Simulation summary

- HCOOH* dissociation into HCOO* + H* on the Ir(111) surface at an acac coverage of 3.1 nm⁻², 1.61 nm² cell, acac: acetylacetonate: rev-vdW-DF2 (remark: the layer has a lower arrangement that the search missed; counts from the reactant's rearranged layer; the top may be too high, as its layer is in a higher form than the reactant's; the search may have missed a lower arrangement of the layer) O-H bond length in the transition state (breaking bond) 1.25 Å, ν‡ (magnitude of the imaginary frequency, fixed slab) 838 cm-1, net atomic Bader charges summed over the adsorbate in the transition state -0.22 e, ZPE correction to the forward barrier -0.17 eV
- HCOOH* → HCOO* + H* on Ru(0001) already carrying 4.9 × 10¹⁴ C2H5/cm², lateral cell area: 1.02 nm²: rev-vdW-DF2 (remark: the layer has a lower arrangement that the search missed; the search may have missed a lower arrangement of the layer) O-H bond length in the transition state (breaking bond) 1.30 Å, ν‡ (magnitude of the imaginary frequency, fixed slab) 1079 cm-1, net atomic Bader charges summed over the adsorbate in the transition state -0.39 e, ZPE correction to the forward barrier -0.15 eV
- the reaction HCOOH* → HCOO* + H* on Mo(321) precovered with 3.6 N(CH3)2 per nm², 1.11 nm² cell: rev-vdW-DF2 O-H bond length in the transition state (breaking bond) 1.25 Å, ν‡ (magnitude of the imaginary frequency, fixed slab) 1301 cm-1, net atomic Bader charges summed over the adsorbate in the transition state -1.29 e, ZPE correction to the forward barrier -0.20 eV